DFT results

When Ti2TaHfGe4Si4 (space group C222) is calculated with SCAN (remark: doubtful: it includes the strain energy of another functional's geometry), the enthalpy of mixing ΔH_mix from the F222 end members HfTiGe2Si2 and TaTiGe2Si2 is -5.228 meV/atom.